Computed values

compound & system & theory & remark & result \\
\hline
F on Se's site in free-standing monolayer MoSSe (Janus 2H) & - & HSE & such sites, shapes and spins missed their lab check & nearest-neighbour F–Mo distance in charge state -1 2.07 Å; Bader charge on F (q = -1) -0.77 e \\
amorphous HfO$_2$ surface with an OH density of 6.7 nm⁻² & reaction O-H* + Hf(NMe2)4 → O-Hf(NMe2)3* + HNMe2 (Hf(NMe2)4 = tetrakis(dimethylamido)hafnium) at a full inhibitor layer of aniline (bound by aniline + OH* → C6H6N* + H2O; 4.2 per nm²), less one molecule per cell,, 1.19 nm² periodic slab, gas held at 10 Pa & transition-state theory on HSE06-D3(BJ)//r²SCAN+rVV10 & not checked against measurements; a surface atom is drawn up, over an unknown barrier; an unconfirmed saddle; one patch of a glass that a learned potential made; with estimated vibrations & Arrhenius activation energy of the reaction from the adsorbed state at 250 °C 1.32 eV; log10 of the first-order rate constant for reaction of the adsorbed species, in s⁻¹, at 250 °C -3.4; log10(k_−1/s⁻¹) for the reverse step at 250 °C 6.4; log10 of the reactive sticking coefficient at 250 °C -13.9 \\